Simulation summary

crystal; case; method; remark; binding energy per atom against isolated adatoms (positive if bound) [eV]; energy to detach one atom as an isolated adatom [eV]; energy per atom relative to the bulk metal [eV]; binding energy per atom against free atoms (positive if bound) [eV]; energy to split into adsorbed clusters of 4 and 2 atoms [eV]; energy to split into adsorbed clusters of 3 and 3 atoms [eV]
a 6-atom Nb cluster on bare wurtzite ZnO(10-10); lowest form found, unreacted with the surface; r²SCAN+rVV10; "this method missed its lab check; a larger cell may hold a lower, longer shape; rests on an intact structure that is metastable against reacting with the surface; the flat form isn't level"; 1.58; 2.22; 1.75; 5.01; 1.78; 1.56